{"compound": "Cs3TlIn2O6", "space_group": "C2/m", "method": "r²SCAN", "average distance between Tl and its 6 nearest neighbours [angstrom]": 2.351, "average distance between In and its 6 nearest neighbours [angstrom]": 2.256}